Calculated properties

Mg6SbPN2 in P4/mmm (carriers: both) was studied in a calculation of masses (PBEsol's bands fitted to HSE06's, with spin-orbit coupling), where its hole Fermi surface complexity factor (HSE06) equals 1.4, its assured hole complexity factor calculated with the HSE06 hybrid functional equals 1.4 and its HSE06 minimum direct VB1–VB2 splitting near the VBM equals 0.17 eV. Within HSE06 hybrid DFT, MoSe2 in P63/mmc is found to have a hole Fermi surface complexity factor (HSE06) of 1.1, a HSE06 hole DOS mass of 0.80 m0, a hole mass mh along the lowest-mass direction with the HSE06 hybrid functional of 0.64 m0, a mh* in the heaviest direction (HSE06) of 1.29 m0, a HSE06 minimum direct VB1–VB2 splitting near the VBM of 0.30 eV and an assured hole complexity factor calculated with the HSE06 hybrid functional of 1.1.